Calculated properties

## Ni₆Cu₅Al in Immm
r2SCAN+rVV10 results
ΔE_f: -0.07 eV per atom

## CaNiO₃ in R-3c
PBEsol results
elastic stiffness coefficient c33: 256.0 GPa
elastic stiffness coefficient c44: 15.59 GPa
Poisson's ratio (Hill): 0.423
polycrystalline longitudinal sound velocity: 6.652 km/s
speed of sound (shear waves, polycrystal): 2.426 km/s
elastic-constant Debye temperature T_D: 380.9 K